First-principles data

Task: estimate the MACE-MPA-0 (machine-learned potential) result for SnGe4Pb [P21, No. 4].
Answer: bulk modulus 49 GPa

Task: estimate the LDA result for CuSnO2 [P4mm].
Answer: bulk modulus 59 GPa

Q: What does PET-OMat-S (machine-learned potential) give for Cu6InBi [Pmm2, No. 25]?
A: The bulk modulus is 90 GPa.

Task: estimate the LDA result for NiClI [R3m].
Answer: bulk modulus 35 GPa